According to PBEsol on rescaled r2SCAN geometries, VC (vanadium monocarbide) [Fm-3m] (remark: run without spin, though r2SCAN would give the crystal moments) has an energy of formation of -0.53 eV per atom. Experimentally, it has a formation enthalpy of -100 kJ/mol (fcc metal sublattice, 298 K).